When Sn_Mg in rock-salt magnesia (charge +1, spin 1/2, about Oh symmetry, nucleus: O with 5 Mg at 2.07 to 2.16 Å and 1 Sn at 2.18 Å, 2.18 Å from the atom with the most spin, mean of 6 alike) is calculated with r2SCAN on HSE06 geometries (remark: this charge is never the stable one), the nuclear quadrupole coupling constant of ¹⁷O is -1.66 MHz and the spin density integrated over the atom's Voronoi cell is 0.091 electrons. We ran r2SCAN on HSE06 geometries on F_O–C_O in ordered Hf0.5Zr0.5O2 (Pc, #7) (polar orthorhombic phase, Hf and Zr in alternate (001) planes, charge -2, spin 1/2, on the O site with 1 Hf and 2 Zr at a mean 2.11 Å and the O site with 2 Hf and 2 Zr at a mean 2.19 Å, about C1 symmetry, nucleus: O with 2 Zr at 2.01 to 2.20 Å and 1 Hf at 2.08 Å, 2.2 Å from the atom with the most spin) and found that its nuclear quadrupole coupling constant of ¹⁷O is 1.73 MHz and its spin density integrated over the atom's Voronoi cell is 0.054 electrons.